Calculated properties

## TlCu4S3 in P4/mmm
r²SCAN results
elastic tensor component C11: 94.9 GPa
elastic tensor component C12: 26.0 GPa
elastic tensor component C13: 46.9 GPa
elastic tensor component C33: 72.0 GPa
elastic tensor component C44: 15.7 GPa
elastic tensor component C66: 16.2 GPa

## monoclinic Na3Fe2(PO4)3 in C2/c
r2SCAN+U results
elastic tensor component C46: -1.5 GPa

## Li2ZrTeO6 in R3
r²SCAN results
elastic tensor component C11: 247 GPa
elastic tensor component C12: 49.2 GPa
elastic tensor component C13: 91.7 GPa
elastic tensor component C33: 255 GPa
elastic tensor component C44: 120 GPa
elastic tensor component C14: -27.8 GPa

## W5Pt3 in Cmmm
r²SCAN results
elastic tensor component C11: 411 GPa
elastic tensor component C12: 256 GPa
elastic tensor component C13: 299 GPa
elastic tensor component C22: 436 GPa
elastic tensor component C23: 247 GPa
elastic tensor component C33: 421 GPa

## ZnB3O4(OH)3 in P21/c
r²SCAN results
elastic tensor component C44: 41.1 GPa
elastic tensor component C55: 35.9 GPa
elastic tensor component C66: 36.1 GPa
elastic tensor component C15: -21.4 GPa
elastic tensor component C25: -10.9 GPa
elastic tensor component C35: -23.5 GPa

## Ce(HCO2)3 in R3m
r2SCAN+U results
elastic tensor component C11: 125 GPa
elastic tensor component C12: 65.9 GPa
elastic tensor component C13: 51.4 GPa
elastic tensor component C33: 118 GPa
elastic tensor component C44: 29.1 GPa
elastic tensor component C14: -8.8 GPa

## NiRhPd2 in Cm
r²SCAN results
elastic tensor component C46: 23.7 GPa

## Ti2P in I4/mmm
r²SCAN results
elastic tensor component C11: 230 GPa
elastic tensor component C12: 129 GPa
elastic tensor component C13: 97.4 GPa
elastic tensor component C33: 330 GPa
elastic tensor component C44: 84.5 GPa
elastic tensor component C66: 119 GPa

## Ba2Ru2Si2C in C2/m
r²SCAN results
elastic tensor component C11: 163 GPa
elastic tensor component C12: 41.2 GPa
elastic tensor component C13: 34.8 GPa
elastic tensor component C22: 134 GPa
elastic tensor component C23: 37.6 GPa
elastic tensor component C33: 81.1 GPa

## Ti6Mn5Si in Pmmn
r²SCAN results
elastic tensor component C44: 79.4 GPa
elastic tensor component C55: 79.3 GPa
elastic tensor component C66: 65.3 GPa

## YFe8Al4 in I4/mmm
r²SCAN results
elastic tensor component C11: 231 GPa
elastic tensor component C12: 57.9 GPa
elastic tensor component C13: 63.7 GPa
elastic tensor component C33: 253 GPa
elastic tensor component C44: 77.3 GPa
elastic tensor component C66: 26.2 GPa

## Co2NiPt6 in Fmmm
r²SCAN results
elastic tensor component C11: 351 GPa
elastic tensor component C12: 182 GPa
elastic tensor component C13: 213 GPa
elastic tensor component C22: 319 GPa
elastic tensor component C23: 184 GPa
elastic tensor component C33: 348 GPa

## Ca3HfZr2As6 in C2/m
r²SCAN results
elastic tensor component C44: 63.4 GPa
elastic tensor component C55: 63.0 GPa
elastic tensor component C66: 54.1 GPa
elastic tensor component C15: -19.6 GPa
elastic tensor component C25: 19.6 GPa
elastic tensor component C35: 0.1 GPa

## K2AgP in Cmcm
r2SCAN+rVV10 results
elastic tensor component C11: 55.0 GPa
elastic tensor component C12: 12.0 GPa
elastic tensor component C13: 8.3 GPa
elastic tensor component C22: 54.3 GPa
elastic tensor component C23: 25.3 GPa
elastic tensor component C33: 48.0 GPa

## HfSe in I41md
r²SCAN results
elastic tensor component C11: 233 GPa
elastic tensor component C12: 104 GPa
elastic tensor component C13: 88.8 GPa
elastic tensor component C33: 213 GPa
elastic tensor component C44: 79.0 GPa
elastic tensor component C66: 134 GPa

## FeAl2 in Fddd
r²SCAN results
elastic tensor component C44: 50.8 GPa
elastic tensor component C55: 76.0 GPa
elastic tensor component C66: 71.2 GPa

## MgZr4Ir5 in P4/mmm
r²SCAN results
elastic tensor component C11: 224 GPa
elastic tensor component C12: 219 GPa
elastic tensor component C13: 120 GPa
elastic tensor component C33: 307 GPa
elastic tensor component C44: 61.6 GPa
elastic tensor component C66: 76.7 GPa

## HfZrCS in P-3m1
r²SCAN results
elastic tensor component C11: 324 GPa
elastic tensor component C12: 91.1 GPa
elastic tensor component C13: 108 GPa
elastic tensor component C33: 341 GPa
elastic tensor component C44: 145 GPa
elastic tensor component C14: 2.7 GPa

## LaRh2Ge in Cmcm
r²SCAN results
elastic tensor component C44: 41.6 GPa
elastic tensor component C55: 64.6 GPa
elastic tensor component C66: 35.8 GPa

## Ta2Nb5Pd2 in P-1
r²SCAN results
elastic tensor component C44: 50.0 GPa
elastic tensor component C55: 56.4 GPa
elastic tensor component C66: 50.7 GPa
elastic tensor component C14: -6.4 GPa
elastic tensor component C15: 3.4 GPa
elastic tensor component C16: 3.0 GPa

## Ba2Mg3Ag2 in C2/m
r²SCAN results
elastic tensor component C44: 25.3 GPa
elastic tensor component C55: 12.3 GPa
elastic tensor component C66: 15.3 GPa
elastic tensor component C15: 0.4 GPa
elastic tensor component C25: -0.4 GPa
elastic tensor component C35: 0.9 GPa

## Li2MoO3(TeO3) in P21/c
r²SCAN results
elastic tensor component C11: 132 GPa
elastic tensor component C12: 35.8 GPa
elastic tensor component C13: 30.1 GPa
elastic tensor component C22: 67.5 GPa
elastic tensor component C23: 41.7 GPa
elastic tensor component C33: 86.5 GPa

## Y5AsSe4 in Immm
r²SCAN results
elastic tensor component C11: 137 GPa
elastic tensor component C12: 25.1 GPa
elastic tensor component C13: 87.9 GPa
elastic tensor component C22: 205 GPa
elastic tensor component C23: 24.2 GPa
elastic tensor component C33: 136 GPa

## YMn2B2 in I4/mmm
r²SCAN results
elastic tensor component C11: 203 GPa
elastic tensor component C12: 93.6 GPa
elastic tensor component C13: 52.1 GPa
elastic tensor component C33: 308 GPa
elastic tensor component C44: 134 GPa
elastic tensor component C66: 124 GPa

## CaLa3Ir2 in Ibam
r²SCAN results
elastic tensor component C11: 109 GPa
elastic tensor component C12: 34.8 GPa
elastic tensor component C13: 38.7 GPa
elastic tensor component C22: 115 GPa
elastic tensor component C23: 40.0 GPa
elastic tensor component C33: 105 GPa

## Cr2SiO4 in Fddd
r2SCAN+U results
elastic tensor component C11: 307 GPa
elastic tensor component C12: 56.4 GPa
elastic tensor component C13: 142 GPa
elastic tensor component C22: 100 GPa
elastic tensor component C23: 42.5 GPa
elastic tensor component C33: 408 GPa

## Ta5Sb4 in I4/m
r²SCAN results
elastic tensor component C16: 7.2 GPa

## Mo4FeB3 in I4/mcm
r²SCAN results
elastic tensor component C11: 487 GPa
elastic tensor component C12: 153 GPa
elastic tensor component C13: 235 GPa
elastic tensor component C33: 463 GPa
elastic tensor component C44: 198 GPa
elastic tensor component C66: 166 GPa

## Co2Ni in C2/m
r²SCAN results
elastic tensor component C11: 381 GPa
elastic tensor component C12: 146 GPa
elastic tensor component C13: 151 GPa
elastic tensor component C22: 373 GPa
elastic tensor component C23: 168 GPa
elastic tensor component C33: 343 GPa

## Sr3In2(PO4)4 in P21/c
r²SCAN results
elastic tensor component C46: 0.0 GPa

## Sc4PdAg2Ga in R-3m
r²SCAN results
elastic tensor component C11: 150 GPa
elastic tensor component C12: 75.3 GPa
elastic tensor component C13: 62.3 GPa
elastic tensor component C33: 163 GPa
elastic tensor component C44: 34.9 GPa
elastic tensor component C14: -14.0 GPa

## Hf2FePdBi2 in I-42d
r²SCAN results
elastic tensor component C11: 209 GPa
elastic tensor component C12: 89.7 GPa
elastic tensor component C13: 84.6 GPa
elastic tensor component C33: 219 GPa
elastic tensor component C44: 53.9 GPa
elastic tensor component C66: 47.3 GPa